Computed values

antifluorite dimagnesium carbide(111) surface, 9.4 Å thin film
functional: r²SCAN
E_vac − E_CBM: 2.11 eV

LiScC2O6 (space group R-3, #148), B atom occupying a C lattice site (BC), sublattice concentration 1/8
functional: SCAN+rVV10
remark: doubtful: it includes the strain energy of another functional's geometry
ΔE_sub: -0.66 eV